DFT results

a free-standing (-201) film of 8 cation layers cut from θ (C2/m) Al2O3, indexed on a 11.8 × 2.9 × 5.6 Å cell, bare
functional: r²SCAN+rVV10
remark: not checked against measurements; the k-mesh can miss a band edge
electron affinity (from the bulk band edge, mean of both faces): 2.73 eV

freestanding (100)-oriented antipolar Pbca HfO₂ thin film with a thickness of 6 cation layers, hkl in the 10.0 × 5.2 × 5.0 Å cell setting, 2 H₂O/26 Å² adsorbed on each face
functional: HSE06 on r²SCAN+rVV10 geometries
remark: not checked against measurements; sensitive to the arrangement of H; the k-mesh can miss a band edge
electron affinity (from the bulk band edge, mean of both faces): 2.09 eV

vacuum-separated ZrO₂ (101) slab containing 5 cation planes and constructed from the tetragonal structure (space group P42/nmc), hkl in the 3.6 × 3.6 × 5.2 Å cell setting, 2 H₂O/45 Å² adsorbed on each face
functional: one-shot HSE06 on r²SCAN+rVV10 orbitals and geometries
remark: not checked against measurements; sensitive to the arrangement of H; the k-mesh can miss a band edge
electron affinity (from the bulk band edge, mean of both faces): 1.90 eV

unsupported (001) thin film of β-phase (C2/m) Ga₂O₃ with a thickness of 6 cation layers, 12.2 × 3.0 × 5.8 Å cell setting, bare surfaces, lateral lattice parameters relaxed, areas from the unrelaxed slab
functional: r²SCAN+rVV10
remark: not checked against measurements; the k-mesh can miss a band edge
electron affinity (from the bulk band edge, mean of both faces): 6.78 eV

free-standing (110) film of 7 cation layers cut from zinc blende (F-43m) GaN, indices based on a 4.5 × 4.5 × 4.5 Å unit cell, bare surfaces
functional: one-shot HSE06 on r²SCAN+rVV10 orbitals and geometries
remark: not checked against measurements; the k-mesh can miss a band edge
electron affinity (from the bulk band edge, mean of both faces): 3.75 eV

a free-standing (010) film of 6 cation layers cut from polar orthorhombic (Pca21) Hf0.5Zr0.5O2, polar axis c, Hf and Zr in alternate planes, with 1 H2O taken up on each face per 27 Å² cell
functional: one-shot HSE06 on r²SCAN+rVV10 orbitals and geometries
remark: not checked against measurements; sensitive to the arrangement of H; the k-mesh can miss a band edge
electron affinity (from the bulk band edge, mean of both faces): 1.83 eV

free-standing (001)-cut membrane of rutile-structured SnO₂ (P42/mnm) comprising 16 cationic layers, adsorbate-free
functional: one-shot HSE06 on r²SCAN+rVV10 orbitals and geometries
remark: not checked against measurements; a one-shot gap may be too wide; the k-mesh can miss a band edge
electron affinity (from the bulk band edge, mean of both faces): 4.60 eV

isolated TiO₂(112) slab of 6 cation layers cleaved from bulk anatase (I41/amd), 1 O per face in a 29 Å² surface unit cell, each replaced with 2 F
functional: one-shot HSE06 on r²SCAN+rVV10 orbitals and geometries
remark: not checked against measurements; one-shot gaps come out too wide in this compound; the k-mesh can miss a band edge
electron affinity (mean of both faces): 5.16 eV
calculated band gap (counting any surface states): 4.30 eV